Simulation summary

Q: What does r²SCAN+D3(BJ) give for mercuric cyanamide (space group R-3m, rhombohedral) (remark: doubtful)?
A: The hole mass (harmonic mean over directions) is 0.690 m_e.